First-principles data

formula; case; functional; remark; result
anatase TiO2; Fe_Ti, total magnetic moment 4 μB for q = +2 and 3 μB for q = +1; HSE06 hybrid DFT; "the same atoms are lower as another defect; the spin is unsure; the carrier changes its orbital on the way; from an extrapolated curve; such barriers missed their lab check, and real ones can be far lower"; classical electron capture barrier at charge +2 from the configuration coordinate diagram 0.65 eV
4H-SiC; vanadium-on-Si substitution neighboring a Cl-on-C substitution, 4H polytype, charge -1, spin 3/2, on the hexagonal site of C and the hexagonal site of Si, about Cs symmetry, nucleus: V with 3 C at 1.99 to 2.00 Å and 1 Cl at 2.34 Å, part of the defect and with the most spin; PBEsol on HSE06 geometries; "transition-metal guests' couplings missed their lab check; the orbital term is left out, and may be large"; "isotropic part of the ⁵¹V A tensor 61.2 MHz; ⁵¹V anisotropic hyperfine coupling constant b (A∥ = A_iso + 2b) 37.5 MHz"
amorphous In-Ga-Zn oxide (In:Ga:Zn = 1:3:6); "Zn atom (bonded to 4 O; 3.09 Å from the defect) at an O vacancy (charge +2; the missing O was bonded to 4 Zn; nearest metals Zn at 2.4 Å, Zn at 2.8 Å, Zn at 3.0 Å, Zn at 3.1 Å and Ga at 3.6 Å)"; LAK on r2SCAN geometries; "such values missed their lab check; a learned potential made the glass; includes a lasting rearrangement of the glass"; QCC C_Q for Zn-67 25.5 MHz
hydroxylated (101) surface of α-cristobalite SiO2, 4.9 OH nm⁻², all single silanols; "reaction O-V(NMe2)3* → O-VH(NMe2)2* + MeN=CH2 (β-hydride elimination; following O-H* + V(NMe2)4 → O-V(NMe2)3* + HNMe2; the grafted V is bonded to one O of the surface), 1.63 nm² surface cell"; transition-state theory on ωB97M-V//r2SCAN+rVV10 with a CCSD(T) cluster correction; "not checked against measurements; the products lie above the transition state; the reference surface isn't in its lowest form"; "lg(k/s⁻¹), path start → TS, at 100 °C -14.6; lg(k/s⁻¹), path start → TS, at 200 °C -8.8; lg(k/s⁻¹), path start → TS, at 300 °C -5.1; lg(k/s⁻¹), path start → TS, at 400 °C -2.5"
amorphous InGaZnO_x (In/Ga/Zn molar ratio 4/1/1); "O atom (bonded to 4 In and 1 Zn; 3.10 Å from the defect) at an O vacancy (charge 0; the missing O was bonded to 4 In; nearest metals In at 1.9 Å, In at 2.2 Å, In at 2.3 Å, In at 2.7 Å and In at 3.9 Å)"; LAK on r2SCAN geometries; "such values missed their lab check; a learned potential made the glass"; C_Q (e²qQ/h) of ¹⁷O -1.11 MHz
substitutional Mo on the Al site at the Σ5(210)[001] symmetric tilt grain boundary of CsCl-type RuAl; solute concentration per unit boundary area: 2.51 nm⁻²; r2SCAN + Landauer transport; "this method missed its lab check on pure metals' clean boundaries; the solute hardly binds there; the solute's site lies off the boundary plane; may not be converged"; "segregation-induced change in GB specific resistance 0.42 fΩ m²; RA 2.23 fΩ m²; mean electron reflection probability 74.9 %; Landauer–Büttiker conductance per unit area 0.3362 ×10¹⁵ S/m²"
amorphous In-Ga mixed oxide with a molar In-to-Ga ratio of 2:1; O atom (bonded to 2 In and 2 Ga at 1.84 to 2.43 Å), non-defective cell, melt-quench realization 4; LAK on r2SCAN geometries; "such values missed their lab check; a learned potential made the glass"; C_Q (e²qQ/h) of ¹⁷O 2.78 MHz
gaseous Ta(CF3)F4; name: tetrafluoro(trifluoromethyl)tantalum; ωB97M-V//ωB97X-D3(BJ); "not checked against measurements; probably too low, as the hole spreads too widely"; vertical ionization energy 12.08 eV